Computed values

BaSrHfPbO6 (Pmmm) by PBEsol (remark: doubtful: the cell and its end members may not have kept one structure) => E<sub>mix</sub> (ref. Ba<sub>2</sub>HfPbO<sub>6</sub> and Sr<sub>2</sub>HfPbO<sub>6</sub>, both P4/mmm) 0.996 meV/atom